Calculated properties

We ran r2SCAN+rVV10 on chalcopyrite-type ZnGeP₂ and found that its formation energy is -0.28 eV/atom. When it is measured, the formation enthalpy is -96.7 kJ/mol.
When Cu₂ZnSiS₄ (Pmn2₁, #31) is calculated with r2SCAN, the formation energy is -0.68 eV/atom.
When Hf2Pd (I4/mcm) is calculated with r2SCAN, the formation energy is -0.45 eV/atom.
When BiAsO4 (I41/a) is calculated with r2SCAN, the formation energy is -1.42 eV/atom. In the lab, BiAsO4 (phase not stated) shows a formation enthalpy of -1.3736 eV/atom (298.15 K).
When Ca₅Al₂Bi₆ (Pbam, #55) is calculated with r2SCAN+rVV10, the formation energy is -0.76 eV/atom.
When CaZn₂ (Imma, #74) is calculated with revTPSS, the formation energy is -0.23 eV/atom. Experimentally, it has a formation enthalpy of -22.5 kcal/mol (298 K).
We ran r2SCAN on In₅S₇ (C2/m, #12) and found that its formation energy is -0.67 eV/atom.
When Zr₃Ti₂Si₃ (P6₃/mcm, #193) is calculated with r2SCAN, the formation energy is -0.89 eV/atom.
We ran r2SCAN+rVV10 on ZnP4 (P41212) and found that its formation energy is -0.15 eV/atom.
We ran r2SCAN0 on Sr2HfO4 (P42/ncm) and found that its formation energy is -3.47 eV/atom.
When Sr2N (R-3m) is calculated with r2SCAN+rVV10, the formation energy is -0.72 eV/atom.
When MgZnSe2 (P-4m2) is calculated with r2SCAN, the formation energy is -1.15 eV/atom.
When Sr2Au3As (Imm2) is calculated with r2SCAN, the formation energy is -0.90 eV/atom.
We ran r2SCAN on Ca₂PF (Pmmn, #59) and found that its formation energy is -2.41 eV/atom.
We ran r2SCAN on orthorhombic BiNbO₄ and found that its formation energy is -2.30 eV/atom.
When Ba₂SmSbO₆ (Fm-3m, #225) is calculated with r2SCAN+rVV10, the formation energy is -2.97 eV/atom.